First-principles data

Q: What does r²SCAN with independent particles and HSE06's gap, at long wavelengths give for Zn3BeS4 [R3m]?
A: The Δn(ω→0) in the IPA is 0.022 and the long-wavelength refractive index (IPA) is 2.27.

Task: estimate the r²SCAN+U with independent particles and r²SCAN+U's gap, at long wavelengths result for the barium iron oxide BaFe₂O₄ [Cmc2₁].
Answer: Δn(ω→0) in the IPA 0.014 and long-wavelength refractive index (IPA) 2.05

Task: estimate the r²SCAN with independent particles and HSE06's gap, at long wavelengths result for KMgH3 [Pm-3m].
Answer: Δn(ω→0) in the IPA 0.000 and long-wavelength refractive index (IPA) 1.77

Task: estimate the r²SCAN with independent particles and G0W0's gap, at long wavelengths result for ordered Mg₀.₇₅Hg₀.₂₅Te [P-43m].
Answer: Δn(ω→0) in the IPA 0.000 and long-wavelength refractive index (IPA) 2.39